ωB97M-V//ωB97X-D3(BJ) gives the gas-phase dissociation Zn(NHtBu) → Zn + NHtBu (remark: not checked against measurements) a bond dissociation energy at 0 K of 0.73 eV.
r²SCAN-D4//ωB97X-D3(BJ) predicts that the gas-phase dissociation RuEt(CO)2 → RuEt(CO) + CO (remark: not checked against measurements) has a bond dissociation energy at 0 K of 2.15 eV.